At the ωB97M-V/SMD//B3LYP-D4 with 12 explicit outer waters level, [Cr(NH3)(OH)(H2O)4]²⁺(aq) (octahedral, S = 3/2) shows a total intrinsic atomic orbital charge on the outer waters of 0.51 e.

According to ωB97M-V/SMD//B3LYP-D4 with 12 explicit outer waters, [Ga(CH3S)(H2O)5]²⁺(aq) (octahedral, singlet, ligand bound by 1 thiol S; ligand, in any protonation state: methanethiolate) has a total intrinsic atomic orbital charge on the outer waters of 0.68 e.

According to ωB97M-V/SMD//B3LYP-D4 with 12 explicit outer waters, [In(C10H12N2O8)(H2O)2]− in water (dodecahedral, singlet, ligand bound by 2 amine N and 4 carboxyl O; ligand, in any protonation state: ethylenediaminetetraacetate) has a total intrinsic atomic orbital charge on the outer waters of -0.28 e.

At the ωB97M-V/SMD//B3LYP-D4 with 12 explicit outer waters level, [Ga(C3H4N2)(OH)(H2O)4]²⁺(aq) (octahedral, singlet, ligand bound by 1 ring N, protonated at ring N; ligand, in any protonation state: pyrazole) shows a total intrinsic atomic orbital charge on the outer waters of 0.51 e.

At the ωB97M-V/SMD//B3LYP-D4 with 12 explicit outer waters level, [Y(H3SiO4)(H2O)7]²⁺(aq) (dodecahedral, singlet, ligand bound by 1 O, protonated at O ×3; ligand, in any protonation state: silicate) shows a total intrinsic atomic orbital charge on the outer waters of 0.52 e.

According to ωB97M-V/SMD//B3LYP-D4 with 12 explicit outer waters, the neutral complex [Ti(C6H4NO2)(OH)3(H2O)] in water (octahedral, singlet, ligand bound by 1 carboxyl O and 1 ring N; ligand, in any protonation state: picolinate) has a total intrinsic atomic orbital charge on the outer waters of 0.08 e.

At the ωB97M-V/SMD//B3LYP-D4 with 12 explicit outer waters level, [Ru(NH3)2(H2O)4]3+ in water (spin-1/2 octahedral complex) shows a total intrinsic atomic orbital charge on the outer waters of 0.76 e.

At the ωB97M-V/SMD//B3LYP-D4 with 12 explicit outer waters level, the neutral complex [MoO2(C2H4NO2)(OH)(H2O)] in water (octahedral, singlet, ligand bound by 1 O on N and 1 carbonyl O, protonated at amide N; ligand, in any protonation state: acetohydroxamate) shows a total intrinsic atomic orbital charge on the outer waters of 0.12 e.

At the ωB97M-V/SMD//B3LYP-D4 with 12 explicit outer waters level, [CdCl3(H2O)3]− in water (octahedral, spin multiplicity 1) shows a total intrinsic atomic orbital charge on the outer waters of -0.14 e.

At the ωB97M-V/SMD//B3LYP-D4 with 12 explicit outer waters level, aqueous [InF6]³⁻ (octahedral, singlet) shows a total intrinsic atomic orbital charge on the outer waters of -0.66 e.

At the ωB97M-V/SMD//B3LYP-D4 with 12 explicit outer waters level, aqueous [Zn(C2H7NO)2(H2O)2]²⁺ (octahedral, singlet, ligand bound by 2 alcohol OH and 2 amine N, protonated at coordinated alcohol O ×2; ligand, in any protonation state: ethanolamine) shows a total intrinsic atomic orbital charge on the outer waters of 0.30 e.

According to ωB97M-V/SMD//B3LYP-D4 with 12 explicit outer waters, the neutral complex [Cu(C4H4O6)(H2O)3] in water (octahedral, doublet, ligand bound by 1 alcohol OH and 2 carboxyl O, protonated at alcohol O and coordinated alcohol O; ligand, in any protonation state: L-tartrate) has a total intrinsic atomic orbital charge on the outer waters of 0.22 e.

At the ωB97M-V/SMD//B3LYP-D4 with 12 explicit outer waters level, [Fe(C2H8N2)(OH)(H2O)3]²⁺(aq) (octahedral, sextet, ligand bound by 2 amine N; ligand, in any protonation state: ethylenediamine) shows a total intrinsic atomic orbital charge on the outer waters of 0.41 e.

According to ωB97M-V/SMD//B3LYP-D4 with 12 explicit outer waters, the aqueous [Ga(H2PO4)2(H2O)4]⁺ ion (octahedral, singlet, ligand bound by 2 phosphoryl O, protonated at phosphoryl O ×4; ligand, in any protonation state: phosphate) has a total intrinsic atomic orbital charge on the outer waters of 0.55 e.

According to ωB97M-V/SMD//B3LYP-D4 with 12 explicit outer waters, aqueous [Fe(C4H3O6)(H2O)3] (octahedral, sextet, ligand bound by 1 alcohol O and 2 carboxyl O, protonated at alcohol O; ligand, in any protonation state: L-tartrate) has a total intrinsic atomic orbital charge on the outer waters of 0.12 e.

At the ωB97M-V/SMD//B3LYP-D4 with 12 explicit outer waters level, the neutral complex [WO(C3H4O3)(OH)2(H2O)] in water (octahedral, singlet, ligand bound by 1 alcohol O and 1 carboxyl O; ligand, in any protonation state: L-lactate) shows a total intrinsic atomic orbital charge on the outer waters of 0.09 e.

At the ωB97M-V/SMD//B3LYP-D4 with 12 explicit outer waters level, aqueous [VO2Cl(H2O)3] (octahedral, singlet) shows a total intrinsic atomic orbital charge on the outer waters of 0.20 e.

According to ωB97M-V/SMD//B3LYP-D4 with 12 explicit outer waters, aqueous [Cu(C6H5O7)(H2O)3]⁻ (octahedral, doublet, ligand bound by 1 alcohol OH and 2 carboxyl O, protonated at coordinated alcohol O; ligand, in any protonation state: citrate) has a total intrinsic atomic orbital charge on the outer waters of -0.25 e.

According to ωB97M-V/SMD//B3LYP-D4 with 12 explicit outer waters, [Fe(C6H5O7)(H2O)3]− in water (octahedral, quintet, ligand bound by 1 alcohol OH and 2 carboxyl O, protonated at coordinated alcohol O; ligand, in any protonation state: citrate) has a total intrinsic atomic orbital charge on the outer waters of -0.23 e.

According to ωB97M-V/SMD//B3LYP-D4 with 12 explicit outer waters, the neutral complex [Mg(C6H4O2)(H2O)4] in water (octahedral, singlet, ligand bound by 2 phenolic O; ligand, in any protonation state: catecholate) has a total intrinsic atomic orbital charge on the outer waters of -0.05 e.

At the ωB97M-V/SMD//B3LYP-D4 with 12 explicit outer waters level, the aqueous [VF3(H2O)3]⁺ ion (spin-1/2 octahedral complex) shows a total intrinsic atomic orbital charge on the outer waters of 0.59 e.

At the ωB97M-V/SMD//B3LYP-D4 with 12 explicit outer waters level, aqueous [CrO(O2)2(H2O)] (roughly pentagonal pyramidal, singlet, ligand bound by 4 O; ligand, in any protonation state: peroxide) shows a total intrinsic atomic orbital charge on the outer waters of 0.21 e.

At the ωB97M-V/SMD//B3LYP-D4 with 12 explicit outer waters level, the aqueous [Zn(C2H4NO2)(H2O)4]⁺ ion (octahedral, singlet, ligand bound by 1 amine N and 1 carboxyl O; ligand, in any protonation state: glycinate) shows a total intrinsic atomic orbital charge on the outer waters of 0.24 e.

At the ωB97M-V/SMD//B3LYP-D4 with 12 explicit outer waters level, [VO2(C2O4)(H2O)]− in water (trigonal bipyramidal, singlet, ligand bound by 2 carboxyl O; ligand, in any protonation state: oxalate) shows a total intrinsic atomic orbital charge on the outer waters of -0.12 e.